| formula | space group | functional | conduction-band effective mass [m_e] |
|---|---|---|---|
| C4H14Cl4N2Pd | P21/c | r2SCAN+rVV10 | 1.80 |